DFT results

compound  space group  case  experiment  theory  calculated electronic band gap [eV]
SiPH6F  -  sheet  -  PBE+D3  5.2
rock salt CdTe  -  -2.25% uniaxial strain along [110]  unstrained CdTe (F-43m): band gap = 1.4 eV (298 K, direct)  DFT (LDA)  0.0
Pb3ZrTi2O9  Cm  -  -  TPSS  2.2
HfO4W  Pc  +1% uniaxial strain along [001]  -  DFT-r2SCAN  0.0